According to vdW-DF2, adsorbed AlCl₃ on clean NiAl(110) (coverage 1.08 per nm², intact) has a shortest bond from adsorbate Al to surface Ni of 2.40 angstrom.